Simulation summary

compound; space group; system; theory; remark; result; expt.
Ti₂AlN MAX phase; -; -; isotropic Eliashberg theory in r²SCAN; -; superconducting critical temperature Tc from the isotropic Eliashberg equations 0.0 K; -
Ir₃Au; #166; -; G0W0 from r²SCAN; -; "hot-electron lifetime at 2 eV (G0W0) 3.8 fs; electron IMFP at 2 eV (G0W0) 4.4 nm; electron IMFP at 5 eV (G0W0) 2.57 nm; hot-hole lifetime at 2 eV (G0W0) 4.2 fs; hot-hole inelastic mean free path λh at 2 eV from one-shot GW 2.0 nm"; -
LaIrIn₄; #63; -; r²SCAN+rVV10; -; formation energy -0.6 eV atom⁻¹; -
NbMn₂Ni₉; #123; -; GGA-PBEsol; -; "electron-phonon resistivity at 300 K along the direction of highest conductivity 22.88 μΩ·cm; mean spin polarisation of the phonon-limited current 28 %; abs(mean current spin polarization), e–ph scattering only 28 %; maximum spin polarization of the phonon-limited current over all directions 56 %"; -
CsHgBr₃ (02-21); #152; -; r²SCAN+rVV10; -; surface energy per unit area 0.2 J/m²; -
EuB₂O₄; #60; -; HSE06; -; "Λ at κ_cum/κL = 0.5 (HSE06 phonon BTE, 300 K) 7.0 nm; four-phonon scattering rate normalized to the total rate for heat-carrying phonons at 300 K (BTE at the HSE06 level) 20.0 %"; -
Pt5ZnAs; P4/mmm; -; r²SCAN; -; "elastic shear modulus 73 GPa; E-modulus 196 GPa"; -
Sr2Ga2TaSbO10; P2/c; -; r²SCAN with the gap of HSE06, with independent particles; -; "imaginary refractive index k of the film at 193 nm 0.57; film refractive index at 193 nm 2.46"; -
Nb₅Se₄; #87; -; G0W0 from r²SCAN; -; "hot-electron lifetime at 2 eV (G0W0) 6.2 fs; electron IMFP at 2 eV (G0W0) 1.5 nm; electron IMFP at 5 eV (G0W0) 0.6 nm; hot-hole lifetime at 2 eV (G0W0) 6.8 fs; hot-hole inelastic mean free path λh at 2 eV from one-shot GW 1.6 nm"; -
FeSi-type OsSi; -; -; HSE06; -; calculated electronic band gap 1.1 eV; band gap = 0.34 eV (cubic)
In₄Sb₃Se; #139; -; r²SCAN+rVV10; -; formation energy -0.2 eV atom⁻¹; -
BeAl₂SiN₄; #7; -; HSE06; -; calculated smallest valence-to-conduction band separation at the same k-point 6.54 eV; -
HgAu2SnTeS3; Cm; -; r²SCAN+rVV10; -; "minimum Grüneisen parameter of zone-center modes above 50 cm⁻¹ -0.45; mode Grüneisen parameter of the highest-frequency zone-center phonon 0.36; pressure coefficient of the highest-frequency Raman mode 3.80 cm⁻¹ per GPa; slope of wavenumber versus pressure for the highest mode at the Brillouin zone centre 3.80 cm⁻¹ per GPa; maximum phonon frequency ω_max at the Gamma point (no NAC) 346 cm^-1; bulk modulus K under hydrostatic loading 33 GPa"; -
LiTbSe2; R-3m; -; r²SCAN; -; "crystallographic density Dx 5.76 g/cm³; energy above the convex hull of competing phases -50 meV atom⁻¹"; -
LiLa₂Ir₄Ge₃; #115; -; r²SCAN; -; "crystallographic density Dx 11.47 g/cm³; energy above the convex hull of competing phases -5 meV atom⁻¹; cohesive energy 5.77 eV atom⁻¹; DOS at the Fermi level 0.47 per eV per atom"; -
Sc3InO2; Pmmn; (101) surface; r²SCAN; -; work function 3.5 eV; -
Y₂W₂C₃ (31-1); #12; -; r²SCAN; -; work function 3.5 eV; -
Cu₂CdSnTe₂Se₂; #5; -; HSE06; -; calculated electronic band gap 0.7 eV; -
LiCaTa₂O₆F; #74; -; r²SCAN; -; "elastic shear modulus 95 GPa; E-modulus 233 GPa"; -
CuNiMnO₄; #74; -; r²SCAN+U; -; formation energy -1.4 eV atom⁻¹; -
N-Nb2O5; C2/m; -; HSE06; -; formation energy -2.8 eV atom⁻¹; Nb2O5 (phase not stated): formation enthalpy = -463.2 kcal/mol (298 K)
CrNi6Ga; P4/mmm; -; r²SCAN; -; formation energy -0.1 eV atom⁻¹; -
chalcopyrite MgSiAs₂; -; carriers: holes, per-atom: 0.1; GGA-PBEsol; -; "SC transition temperature (hole-doped, 0.1 h⁺/atom) 5.5 K; superconducting transition temperature from anisotropic theory with 0.1 holes per atom 6.0 K; electron-phonon coupling constant λ at a doping of 0.1 holes per atom 0.85; Allen–Dynes logarithmic average frequency (0.1 holes/atom) 10.1 meV"; -
Ho₂Sn₂O₇ pyrochlore (111); -; -; r²SCAN; may be polar; surface energy per unit area 1.6 J/m²; -